crystal, symmetry, system, functional, electron affinity [eV]
YF3, P-3m1, "(10-10) surface, 17.0 Å film", PBE0@PBE, 1.0
ScGaN2(11-20) surface, P3m1, 5.0 Å thick, GGA-PBE, 2.5